First-principles data

Formula, Symmetry, Functional, Result
FeAuClBr3, P1, rev-vdW-DF2, volume 29.4 Å³/atom
In5LiS4Se4, P-42m, OFR2, calculated smallest direct gap 1.304 eV